Calculated properties

At the transition-state theory on optB88-vdW//r2SCAN+rVV10 level, (cyclopentadienyl)tris(dimethylamido)zirconium adsorbed on a full inhibitor layer of butanethiol (bound by BuSH + OH* → C4H9S* + H2O; 3.3 per nm²) on a-HfO₂ slab with 6.7 surface OH per nm² (1.19 nm² cell) (remark: not checked against measurements; one patch of a glass that a learned potential made; with estimated vibrations) shows a kB T² d ln k_des/dT for molecular desorption at 250 °C of 0.99 eV, a log10 of the molecular desorption rate constant in s⁻¹ at 150 °C of 7.2, a log10 of the molecular desorption rate constant in s⁻¹ at 250 °C of 9.5 and a log10 of the molecular desorption rate constant in s⁻¹ at 350 °C of 11.0.